First-principles data

[Buckingham (force field)] columbite TiO2, [001] axis strained uniaxially by +1%: ΔE vs. the undeformed cell = 0.854 meV atom⁻¹, longitudinal stress in uniaxial tension (+) or compression (−) = 2.735 GPa
[rev-vdW-DF2] TaSnSe4 [P2/m]: density = 6.819 g/cm³, ⟨d_NN⟩ = 2.631 angstrom, lattice parameter a = 5.999 angstrom, cell length b = 3.658 angstrom, unit-cell edge length c = 6.832 angstrom, lattice angle β of the conventional cell = 91.40 °